First-principles data

Zn2SeTe (#115); DFT (PBEsol); energy of formation: -0.51 eV/atom
copper manganese gallium telluride (Cu2MnGaTe4) (#82); DFT (PBEsol); energy of formation: -0.11 eV/atom
Zr3SiO8 (Pmm2); DFT-LDA; energy of formation: -3.48 eV/atom
Cd4HgTe5 (Imm2); DFT-LDA; energy of formation: -0.20 eV/atom
SnZn2Li6Ir6Ge (#42); MS2 (remark: doubtful: it includes the strain energy of another functional's geometry); energy of formation: -0.18 eV/atom
tantalum niobium nitride (TaNbN2) (#38); rSCAN (remark: doubtful: it includes the strain energy of another functional's geometry); energy of formation: -1.32 eV/atom
Ag2Ti8CrO19 (C2/m); PBE+U; energy of formation: -3.01 eV/atom
Hg2ZnN2 (I4/mmm); DFT (PBE); energy of formation: 0.65 eV/atom